Calculated properties

| Formula | Symmetry | Method | Result |
|---|---|---|---|
| CuPd2S4 | Fd-3m | r2SCAN | volume per atom 17.6 Å^3/atom |
| C15H12N2OS | P-1 | r2SCAN+rVV10 | calculated E_g (direct) 2.13 eV |